DFT results

Task: estimate the RPA@r²SCAN result for CrMnTi in I4mm, tetragonal.
Answer: energy of formation -0.1 eV/atom

Q: What does PET-MAD-S 1.6 (machine-learned potential) give for In2Se in R-3m, rhombohedral?
A: The energy of formation is -0.4 eV/atom.

Q: What does DFT-PBEsol give for Mn4Pt in I4/m, tetragonal (remark: not the ground state; doubtful)?
A: The energy of formation is 0.0 eV/atom.

Q: What does DFT-PBEsol give for Hf2Se3Te3Ti2 in Pm, monoclinic (superlattice with a 1 + 1 repeat)?
A: The energy of formation is -1.0 eV/atom.